Calculated properties

## eulytine (Bi4Si3O12), Mg-for-Si substitution, 1-in-6 replacement
PBEsol results
total spin magnetic moment of the cell: 1.999 μB
largest local spin magnetic moment μ_spin: 0.118 μB

## Si7Ge3Sn4 (#1)
r²SCAN results
cell parameter a: 4.084 angstrom
lattice constant b: 5.743 angstrom
length of lattice vector c: 14.94 angstrom

## ordered In0.75Al0.25As (#8), neutral In antisite on the As site (site 4 of 8), 48-atom supercell
HSE06 results
calculated highest occupied to lowest unoccupied eigenvalue gap: 0.000 eV

## Al2PN (#8)
PET-MAD-S 1.6 (machine-learned potential) results
formation energy per atom: -1.0 eV/atom

## hexagonal WSi2 (#180), Nb-for-Si substitution, 1-in-18 replacement
r²SCAN results
calculated highest occupied to lowest unoccupied eigenvalue gap: 0.000 eV

## Ca2Cu3, film with its surfaces parallel to the (10-10) planes, roughly 11 Å in thickness, outermost Ca sites occupied by Eu
HISS results
work function φ: 2.8 eV

## Ti4Co7Ge6 (#229)
rev-vdW-DF2 results
DOS within ~0.4 eV of EF: 0.772 states/eV per atom

## Ca3STe2 (#194)
sX-LDA results
calculated direct gap Eg,dir: 2.819 eV